C-type Y₂O₃, oxygen vacancy complexed with a hydrogen interstitial defect, charge state +1, C1 symmetry; HSE06 at r2SCAN's lattice (remark: the H fills the vacancy); mean distance from H to 3 Y neighbours (for the defect's H) 2.380 Å